Calculated properties

orthorhombic RaHfS3 (radium hafnium sulfide) in Pnma | r²SCAN+rVV10 | formation energy from the elements: -2.11 eV per atom
orthorhombic LaLuSe3 (lanthanum lutetium selenide) in Cmcm | r²SCAN+rVV10 | crystal density: 6.90 g/cm³ | decomposition energy (negative if stable): -10 meV/atom | atomization energy per atom: 5.62 eV per atom
AgPt2Se4 in P2/m, (11-1) surface | r²SCAN | E_surf: 0.61 J m⁻²
hexagonal Ba9Ga8C48 (barium gallium carbide) in P-6m2 | r²SCAN+rVV10 | ⟨γ⟩_Wulff: 0.71 J m⁻² | largest {hkl} Wulff area fraction: 75 % | flatness of the Wulff polyhedron: 6.61 | crystal elongation from the Wulff construction: 1 | degree of sphericity of the equilibrium crystal habit: 0.56 | formation energy of a 5-nanometer particle: -0.043 eV per atom
Mg2SiSe4 in Pnma | r²SCAN+rVV10 | K_0: 51 GPa
NaB3N in P-3m1 | HSE | theoretical E_g: 2.33 eV
cubic CaPdTe (calcium palladium telluride) in F-43m | r²SCAN+rVV10 | shear modulus: 32 GPa | modulus of elasticity: 84 GPa
NbAs in P-6m2, (10-10) surface | r²SCAN | E_surf: 2.18 J m⁻²